Computed values

Crystal; Case; Functional; Ek of SiHCl normal to the surface (t = 13.74 fs) [eV]; Ek of SiHCl normal to the surface (t = 26.93 fs) [eV]; Ek of SiHCl normal to the surface (t = 46.73 fs) [eV]; Ek of SiHCl normal to the surface (t = 86.33 fs) [eV]; Ek of SiHCl normal to the surface (t = 144.73 fs) [eV]; Ek of SiHCl normal to the surface (t = 197.07 fs) [eV]
H-terminated Si0.5Ge0.5(100)-(2×1) (one H per dimer atom) after addition of 3.3 HCl per nm²; recoil ejection of SiHCl from the surface, kick along the outward normal to the group SiHCl as a whole, which has 2 Si-Ge bonds to the surface and whose Si lies 3.49 Å below the highest atom, 1.22 nm² cell at 0 K, one trajectory after a recoil of 5.953 eV; r2SCAN molecular dynamics; 4.90; 3.18; 1.28; 0.28; 0.26; 0.34